Computed values

At the r²SCAN with HSE06 band edges level, B vacancy in Cu2AlBSe4 (I-4) (remark: further charges may be stable) shows a number of unpaired spins in charge state 0 of 1, a number of unpaired spins in charge state -1 of 2, a number of unpaired spins in charge state -2 of 1 and a number of unpaired spins in charge state -3 of 0.00.
According to r²SCAN with HSE06 band edges, F at the O position (FO) in strontianite (SrCO3) (Pnma) (site 4c at 0.1 0.25 0.59) (remark: further charges may be stable) has a number of unpaired spins in charge state +1 of 0.00, a number of unpaired spins in charge state 0 of 1 and a number of unpaired spins in charge state -1 of 0.00.
According to r²SCAN+rVV10 with HSE06 band edges, a K vacancy defect (VK) in antifluorite K2PtCl6 (remark: further charges may be stable) has a number of unpaired spins in charge state 0 of 1 and a number of unpaired spins in charge state -1 of 0.00.
According to r²SCAN with HSE06 band edges, Mn on Zn's site in Zn4B6O13 (I-43m) has a number of unpaired spins in charge state +2 of 3, a number of unpaired spins in charge state +1 of 4 and a number of unpaired spins in charge state 0 of 5.
At the r²SCAN+rVV10 with HSE06 band edges level, a Ba vacancy defect (VBa) in rock-salt BaTe (Fm-3m) shows a number of unpaired spins in charge state -1 of 1 and a number of unpaired spins in charge state -2 of 0.00.
At the r²SCAN with HSE06 band edges level, a native O interstitial (O_i) in rhombohedral SmOF shows a number of unpaired spins in charge state +2 of 0.00, a number of unpaired spins in charge state +1 of 1, a number of unpaired spins in charge state 0 of 0.00, a number of unpaired spins in charge state -1 of 1 and a number of unpaired spins in charge state -2 of 0.00.
At the r²SCAN with HSE06 band edges level, the vacancy (VSi) in open-framework Si (Si24) (site 8f at 0 0.03 0.09) (remark: In silicon so small a cell misses the pairing of the vacancy's bonds, so +1 comes out stable, which it isn't, and in r2SCAN the levels were 0.4 eV off) shows a number of unpaired spins in charge state 0 of 0.00 and a number of unpaired spins in charge state -1 of 1.
At the r²SCAN with HSE06 band edges level, an O vacancy defect (VO) in monoclinic La3ONS2 (C2/m) (remark: further charges may be stable) shows a number of unpaired spins in charge state +2 of 0.00 and a number of unpaired spins in charge state +1 of 1.
According to r²SCAN with HSE06 band edges, a Ba vacancy defect (VBa) in rhombohedral Ba3W2O9 (R-3m) (site 6c at 0 0 0.21) (remark: further charges may be stable; By its imaginary polar vibration the perfect crystal would distort at 0 K, and these numbers are for the undistorted form) has a number of unpaired spins in charge state +2 of 2 and a number of unpaired spins in charge state -2 of 0.00.
At the r²SCAN with HSE06 band edges level, S at the F position (SF) in cubic BaTaF7 (Pa-3) (site 24d at 0.05 0.12 0.26) (remark: further charges may be stable) shows a number of unpaired spins in charge state +3 of 0.00, a number of unpaired spins in charge state +1 of 0.00, a number of unpaired spins in charge state 0 of 1 and a number of unpaired spins in charge state -1 of 0.00.
According to r²SCAN+rVV10 with HSE06 band edges, N on Se's site in Ge4SeS3 (P-1) (remark: further charges may be stable) has a number of unpaired spins in charge state 0 of 1 and a number of unpaired spins in charge state -1 of 0.00.
At the r²SCAN with HSE06 band edges level, C at the N position (CN) in rhombohedral Al3O3N (R-3m) shows a number of unpaired spins in charge state +3 of 0.00, a number of unpaired spins in charge state +1 of 2, a number of unpaired spins in charge state 0 of 1 and a number of unpaired spins in charge state -1 of 0.00.
At the r²SCAN with HSE06 band edges level, N at the O position (NO) in calcite-type ScBO3 (remark: further charges may be stable) shows a number of unpaired spins in charge state +3 of 0.00, a number of unpaired spins in charge state +2 of 1, a number of unpaired spins in charge state 0 of 1 and a number of unpaired spins in charge state -1 of 0.00.
According to r²SCAN with HSE06 band edges, F at the O position (FO) in rhombohedral Li7NbO6 (R3) (site 9b at 0.05 0.68 0.1) (remark: The perfect crystal gains by a distortion that a defect or a carrier set off in another calculation, so it is probably unstable at 0 K, and these numbers are for the undistorted form) has a number of unpaired spins in charge state +1 of 0.00 and a number of unpaired spins in charge state 0 of 1.
According to r²SCAN with HSE06 band edges, N at the O position (NO) in monoclinic Ag2SeO3 (P2_1/c) (site 4e at 0.31 0.22 0.81) has a number of unpaired spins in charge state +1 of 2, a number of unpaired spins in charge state 0 of 1 and a number of unpaired spins in charge state -1 of 0.00.
According to r²SCAN with HSE06 band edges, a F vacancy defect (VF) in rhombohedral IrF3 (R-3c) (remark: further charges may be stable) has a number of unpaired spins in charge state 0 of 1 and a number of unpaired spins in charge state -1 of 0.00.